Computed values

When the Ru–F bond in gas-phase RuF is calculated with r2SCAN-D4//ωB97X-D3(BJ) (remark: not checked against measurements; includes a large, rough spin-orbit shift; an atom's spin-orbit lowering may be too small), the bond dissociation energy at 0 K is 4.38 eV.

When the bond-breaking attack of HF with H3O⁺ on the Si–Si bond of the Si model cluster Si(SiH3)F2-SiH3 in water (with 3 extra water molecules treated explicitly, 1 mol L⁻¹ preassembled etchant, via an associative pathway) is calculated with LC-ωPBE-D3(BJ)/SMD//B3LYP-D4 (remark: this method missed its lab check; the change with temperature is unreliable), the log10 of the Eyring rate per bond in s⁻¹ (80 °C, 1 mol/L of preassociated etchant) is -7.2.

We ran transition-state theory on optB88-vdW//r2SCAN+rVV10 (no better than guessing on published processes) on the initial uptake of bis(ethylcyclopentadienyl)ruthenium after the inhibitor butylphosphonic acid (100 Pa; a full layer wherever it stays) on bare Ru(0001) versus methylated amorphous SiO2 (SiOCH model) with 2.8 Si-CH3 per nm² and 1.4 OH per nm² (partial pressure of the precursor: 10 Pa) (remark: r2SCAN+rVV10 missed its lab check on sticking probabilities; first steps on ideal surfaces, not a film's selectivity; one patch of a glass that a learned potential made; the slab may have a lower form; this approach missed its lab check on selectivity; uptake on Ru(0001) may be too low) and found that its log10 of the uptake rate on Ru(0001) over that on SiOCH (150 °C) is -68.1 and its log10 of the uptake rate on Ru(0001) over that on SiOCH (250 °C) is -55.5.

When LiGe [I41/amd] (r2SCAN-relaxed structure) is calculated with r2SCAN + SOC + Boltzmann transport with a constant mean free path (remark: the same calculation in r2SCAN missed its lab check), the apparent carrier density from the size of the mean Hall coefficient at 295 K is 1.55 ×10²² cm⁻³ and the Hall mobility at 295 K per nm of mean free path is 2.18 cm²/(V s).

When a S dopant on an O site in monoclinic HfO2 [P21/c] (charge +3, spin 1/2, on the O site with 3 Hf at a mean 2.08 Å, about C1 symmetry, nucleus: Hf with 7 O at 2.02 to 2.24 Å and 1 S at 3.23 Å, 3.23 Å from the atom with the most spin) is calculated with PBEsol on HSE06 geometries (remark: this charge is never the stable one), the net spin on the atom (in its Voronoi cell) is 0.004 electrons.

When an O atom (bonded to 1 Ga and 2 Zn; 3.74 Å from the defect) at an O vacancy holding one H (charge +1; as H on metal; the missing O was bonded to 3 In; nearest metals In at 1.9 Å, In at 2.1 Å, In at 2.1 Å, Zn at 3.2 Å and Zn at 3.4 Å) in low-density amorphous InGaZnO4 (4.75 g/cm³) is calculated with r²SCAN (remark: not checked against measurements; a learned potential made the glass; without the cell's charged background, about 0.2 eV higher per unit of positive charge; with the core hole its sign may differ), the initial-state O 1s binding-energy shift (relative to its element's mean in the defect-free film) is -0.31 eV and the initial-state O 1s binding-energy shift (relative to the same atom without the defect) is 0.09 eV.

We ran B3LYP-D4/C-PCM on the third intermediate in the aqueous cleavage of the Si-O bond of SiH2(OH)-OSiH3 (a cluster model of hydrogen silsesquioxane) by HF with H3O⁺ (3 further explicit waters, etchant at 1 mol/L, its parts already together, associative path; at this point: adduct) and found that its Si-O distance (bond to the leaving group) is 2.084 Å, its Si-F distance (new bond) is 1.680 Å and its angle between the new bond and the bond to the leaving group is 179 degrees.

When (0001) cleavage through a layer of interstitial H in Co [P63/mmc] (H coverage of the plane 38.25 atoms nm⁻² or 2 per primitive 1×1 cell, no net cell charge, cleavage through a 1.98 Å interlayer gap) is calculated with r2SCAN on rescaled PBEsol geometries, the change in the relaxed work of separation per H atom (its segregation energy from the crystal to the new surface, negative if it embrittles) is -0.61 eV and the relative change in the relaxed work of separation (from the pure crystal's) is -84.4 %.

When adsorbed HCl + adsorbed O → adsorbed OH + adsorbed Cl over Mo(110) is calculated with optB88-vdW//rev-vdW-DF2 (remark: the same calculation in rev-vdW-DF2 missed its lab check; no saddle, as the path falls straight to the products; the top lies below the separated reactants or products), the energy of the proposed path's top above the separately adsorbed reactants is -0.06 eV.

We ran HSE06 (relaxed in HSE06) on fluorine substituting for oxygen in amorphous indium gallium oxide with In:Ga = 1:2 (site: O, original neighbors: Ga 1.93 Å, Ga 1.95 Å, Ga 1.97 Å, In 2.15 Å, Fermi level: CBM, reference states: ½F2 and ½O2) (remark: a learned potential made the glass; not checked against measurements; one site in one model; may include the glass's own relaxation; the ion has left its site, so it's more like an interstitial near a neutral vacancy) and found that its formation energy (charge -1) is 0.34 eV.

When a Zn atom (bonded to 4 O at 1.90 to 2.07 Å) in amorphous In-Ga-Zn oxide (In:Ga:Zn = 3:2:1) (defect-free, quenched sample 1) is calculated with r²SCAN (remark: such values missed their lab check; a learned potential made the glass), the quadrupole coupling C_Q of ⁶⁷Zn is 19.3 MHz and the field-gradient asymmetry η is 0.59.

We ran LAK on r2SCAN geometries on an O atom (bonded to 3 In; 3.43 Å from the defect) at an O vacancy holding one H (charge +1; as H on metal; the missing O was bonded to 2 In, 1 Ga and 1 Zn; nearest metals In at 2.1 Å, Zn at 2.2 Å, In at 2.2 Å, Ga at 2.5 Å and Zn at 3.0 Å) in amorphous In-Ga-Zn-O (In:Ga:Zn = 2:1:1) (remark: such values missed their lab check; a learned potential made the glass) and found that its quadrupole coupling C_Q of ¹⁷O is 3.79 MHz.

We ran r2SCAN + T-matrix and Boltzmann transport on a F interstitial defect in α-Al2O3 (q = -1, defect density 1×10²⁰ cm⁻³, without phonon-carrier scattering) (remark: this method missed its lab check on dopants that give free carriers; the defect's scattering is probably a little low) and found that its mean phonon-defect scattering rate from the force-constant change alone (2 THz) is 0.50 ns⁻¹, its mean phonon-defect scattering rate from the force-constant change alone (3 THz) is 2.5 ns⁻¹, its mean phonon-defect scattering rate from the force-constant change alone (4 THz) is 7.9 ns⁻¹, its mean phonon-defect scattering rate from the force-constant change alone (6 THz) is 63 ns⁻¹, its mean phonon-defect scattering rate from the force-constant change alone (8 THz) is 130 ns⁻¹ and its mean phonon-defect scattering rate from the force-constant change alone (12 THz) is 160 ns⁻¹.

We ran ωB97X-D3(BJ) on the gas-phase protolysis Ti(N(CH3)2)4 + N2H4 → Ti(N(CH3)2)3(NH2NH) + HN(CH3)2 and found that its activation entropy at 298 K and 1 bar (from separated reactants, singlet path) is -204.6 J/(mol K) and its zero-point contribution to the activation enthalpy (from separated reactants, singlet path) is 0.6 kJ/mol.

When gaseous Y(MeCp)3 (name: tris(methylcyclopentadienyl)yttrium) is calculated with binary-encounter-Bethe (BEB) theory on Hartree-Fock orbitals with an ωB97M-V threshold (remark: not checked against measurements; Hartree-Fock's electronic state may differ from DFT's), the peak total electron-impact ionization cross section is 44.5 Å² and the electron energy at the peak of the ionization cross section is 72 eV.

When Ni6Mo2P3 [Pmmn] (crystal structure from r2SCAN, cell edges a, c, b in order of increasing length) is calculated with PBEsol + Boltzmann transport with a constant relaxation time (remark: the same calculation in r2SCAN missed its lab check on Hall coefficients for a constant mean free path), the ordinary weak-field Hall coefficient at 295 K (negative if electron-like) (field along a) is 0.738 ×10⁻¹⁰ m³/C, the ordinary weak-field Hall coefficient at 295 K (negative if electron-like) (field along b) is 7.38 ×10⁻¹⁰ m³/C, the ordinary weak-field Hall coefficient at 295 K (negative if electron-like) (field along c) is 2.12 ×10⁻¹⁰ m³/C and the ordinary weak-field Hall coefficient at 295 K (negative if electron-like) (averaged over directions) is 3.41 ×10⁻¹⁰ m³/C.